With r2SCAN, we obtain for Cu6PdO8 (Immm) a largest atomic moment of 0.57 μB, a magnetisation of 0.00 T and a size of the spin polarisation at Fermi level of 83 %.

With r2SCAN, we obtain for trigonal iron silver boride (Fe₂Ag₃B) (P3̄m1, trigonal) (remark: the magnetic order is undecided) a largest atomic moment of 2.26 μB, a magnetisation of 0.63 T, a size of the spin polarisation at Fermi level of 56 % and a lead of parallel spins over the best other order of 1 meV per magnetic atom.